* CuGa2O3(OH) (space group Pmn2_1): r²SCAN+D4 density ρ 5.73 g/cc, formation energy ΔE_cp relative to the most competing phases 19 meV per atom
* (10-14) NaTlO2 surface (space group R-3m): r2SCAN meta-GGA surface formation energy 0.6 J m-2
* Ba5BeB2N6 (space group P4/mmm): r²SCAN+rVV10 modulus of rigidity 33 GPa, elastic modulus (E) 85 GPa
* (01-11) MgZrAs2 surface (space group P-3m1): r2SCAN meta-GGA surface formation energy 0.9 J m-2